compound; symmetry; lab value; method; result
Ba2 Mn3 O2 Sb2; I4/mmm; -; r2SCAN; "5d-projected local density of states at the Fermi level per eV per barium atom 0.11; 3d-projected local density of states at the Fermi level per eV per manganese atom 0.29; 5s-projected local density of states at the Fermi level per eV per antimony atom 0.003; 5p-projected local density of states at the Fermi level per eV per antimony atom 0.009; 2p-projected local density of states at the Fermi level per eV per oxygen atom 0.039"
V3Sb(PO4)4; Pm; -; r²SCAN+U; "unsigned on-site spin magnetic moment (V, w/ SOC) 1.53 μ_B; total spin moment (SOC included) 6.00 μB per formula unit"
Zr4NbTe4; I4/m; -; r2SCAN; "unscreened Drude plasma frequency ħω_p 2.44 eV; minimum unscreened plasma energy over polarizations 2.14 eV; lowest volume plasmon energy E_p 18.21 eV; −Re(ε)/Im(ε) at a wavelength of 633 nm 0.14; α_s (opaque sample) 49 %; luminous transmittance of a 10 nm thick film 37 %"
C17H15NO3; P-1; -; r²SCAN+rVV10; "shortest H–N distance 1.01 Å; shortest C–H distance 1.08 Å; shortest C–O distance 1.21 Å; shortest C–C distance 1.38 Å; shortest C–N distance 1.38 Å"
CH6ClNO; Pbcm; -; r²SCAN+rVV10; "n(C 2p) per atom summed over filled states 3.1; centre of gravity of the occupied C 2p states with respect to the top of the valence band -4.52 eV; n(H 1s) per atom summed over filled states 0.6; centre of gravity of the occupied H 1s states with respect to the top of the valence band -6.04 eV; n(O 2p) per atom summed over filled states 4.6; centre of gravity of the occupied O 2p states with respect to the top of the valence band -3.90 eV"
YZrRu2; P4/mmm; -; r2SCAN; "principal component of the electric field gradient at the ruthenium site -0.89 ×10²¹ V/m²; η of the EFG at Ru 0.84; Ru quadrupolar coupling constant C_Q (absolute value) 9.95 MHz; highest nuclear quadrupole resonance frequency of ruthenium 2.70 MHz"
Bi1 Cu1 F6; C2/m; -; r²SCAN+rVV10 shifted to the HSE06 gap; "index of refraction along b at a wavelength of 589 nm 1.90; n at 589 nm along the indicatrix axis 49° from the crystallographic c axis 2.05; n(589 nm) at 39° from the a axis 2.35"
fibrous red P; P-1; P (black phosphorus): band gap 0.31 eV (direct, bulk); HSE06; computed band gap 2.34 eV
Ba1 Ca1 Mg2 Ni1; P4/mmm; -; r2SCAN; "J_s 0.059 T; spin polarization P at the Fermi energy 11 %"
Pd2NiSi; Cmcm; -; r2SCAN; "Drude plasma frequency 4.87 eV; rms electron group velocity at E_F 5.44 ×10⁵ m/s; bulk resistivity × electron mean free path 11.9 ×10⁻¹⁶ Ω m²; smallest principal plasma frequency 4.52 eV; plasma frequency along the direction where it is highest 5.16 eV; ρλ product along the best axis 10.0 ×10⁻¹⁶ Ω m²"
Au2 In1 Sc3; P-3m1; -; r2SCAN; "elastic modulus c11 146 GPa; elastic modulus c12 99.7 GPa; elastic modulus c13 60.4 GPa; elastic modulus c33 170 GPa; elastic modulus c44 27.9 GPa; elastic modulus c14 -0.3 GPa"
C1 Pr1 Rh3; Pm-3m; -; r2SCAN; "real dielectric function ε_1(633 nm) 15; imaginary dielectric function ε_2(633 nm) 20"
Bi1 K1 Mo2 O8; P-3m1; -; r2SCAN; "in-plane (ab) electron effective mass 1.6 m0; electron effective mass m_e* along the c direction 2.1 m0"
In5 Ir1 Pu1; P4/mmm; -; r2SCAN; "mean atoms-in-molecules (AIM) basin volume for Pu 22.5 Å³; mean atoms-in-molecules (AIM) basin volume for Ir 24.8 Å³; mean atoms-in-molecules (AIM) basin volume for In 23.0 Å³"
C14H12CoN4O5; C2/m; -; HSE06; computed band gap 2.12 eV
C1 Pt1 V2; R-3m; -; r2SCAN; "shortest V–C distance 1.99 Å; shortest V–Pt distance 2.74 Å"
PbAl12O19; P63/mmc; -; r2SCAN; "rate of change of the band gap with pressure 9.0 meV/GPa; computed change in band gap per unit volumetric strain -1.94 eV; computed dE_g^dir/d ln V -2.18 eV; bulk modulus (K) 216 GPa"
Mn1 Sn3; Cmce; -; r2SCAN; net magnetic moment μ 0.00 Bohr magnetons per atom
Cs1 H2 Na1 Pd1; I4mm; -; r²SCAN + spin-orbit coupling; "spin splitting of the valence band 0.00 meV; valence-band spin-splitting coefficient α 0.13 eV Å; conduction-band spin splitting 23 meV"
O3 Ti2; C2/m; -; r²SCAN+U; average electron effective mass 1.70 m0
Al1 Au5 Ca1; I-4m2; -; r2SCAN; "n(Au 5d) per atom summed over filled states 9.7; occupied Au 5d band center relative to the Fermi level -4.79 eV; n(Al 3p) per atom summed over filled states 2.6; occupied Al 3p band center relative to the Fermi level -4.12 eV"
Cu1 Fe1 La1 Mg1 O6; Pc; -; r²SCAN+U; "elastic modulus c11 269 GPa; elastic modulus c12 126 GPa; elastic modulus c13 102 GPa; elastic modulus c22 276 GPa; elastic modulus c23 81.8 GPa; elastic modulus c33 121 GPa"
PrMo6Se8 Chevrel phase; -; -; r2SCAN; "elastic modulus c11 106 GPa; elastic modulus c12 48.0 GPa; elastic modulus c13 49.8 GPa; elastic modulus c33 201 GPa; elastic modulus c44 41.7 GPa; elastic modulus c14 5.5 GPa"
Ge3 Sc10 Si3; P-62m; -; r2SCAN; "C_abs/V of a small sphere in water (400–700 nm) 15 μm²/μm³; C_abs/V of a small sphere in water (700–1350 nm) 4.4 μm²/μm³"